Computed values

According to PBEsol, AlGa2PAs2 [P3m1] has an elastic tensor component C33 of 150.6 GPa, an elastic tensor component C44 of 39.08 GPa, a Poisson's ratio (Voigt–Reuss–Hill average) of 0.253, an empirical Vickers hardness estimate of 6.716 GPa, a polycrystalline P-wave velocity of 5.541 km s⁻¹ and a polycrystalline shear wave velocity of 3.184 km s⁻¹. According to r²SCAN, In3La [Pm-3m] has an average DOS within approximately ±0.2 eV of the Fermi level of 0.515 states/eV per atom, a G_Hill of 31.08 GPa, a Hill-averaged Young's modulus of 78.41 GPa, an elastic tensor component C11 of 93.02 GPa, an elastic tensor component C12 of 36.35 GPa and an elastic tensor component C13 of 35.37 GPa. According to PBEsol, ZnCdSi2O6 [R3] (-3% [1-100] uniaxial strain) has an E(ε) − E(0) of 8.123 meV per atom and a uniaxial stress (tension positive) of -8.730 GPa. At the PBE level, Ga16Co3Sm4 [P4/mmm] shows an enthalpy of formation of -0.5 eV per atom.